Computed values

Calculations on Nb₃W₂Mo in P4/mmm with MACE-MPA-0 (machine-learned potential) yield a volume of 17 Å³ per atom.